compound  symmetry  theory  result
intermetallic ErAuZn4  F-43m, cubic  PBEsol  density 10.53 g cm⁻³; average nearest-neighbor distance ⟨dNN⟩ 2.736 Å; a 7.335 Å; average Zn-site bond length (6 nearest neighbors) 2.593 Å
intermetallic ZnBi2  P-3m1, trigonal  PBEsol  density 10.01 g cm⁻³; average nearest-neighbor distance ⟨dNN⟩ 2.868 Å; a 4.271 Å; cell parameter along the c axis 5.075 Å; average Zn-site bond length (6 nearest neighbors) 2.868 Å